Computed values

Compound	Symmetry	Functional	Lowest optical phonon at the zone centre (negative if imaginary) [cm⁻¹]
Ga<sub>3</sub>In<sub>2</sub>PAs<sub>4</sub>	I-4m2, tetragonal	PET-OMat-S (machine-learned potential)	48.70
ordered TaAs<sub>0.5</sub>P<sub>0.5</sub>	Imm2, orthorhombic	GGA-PBEsol	130.9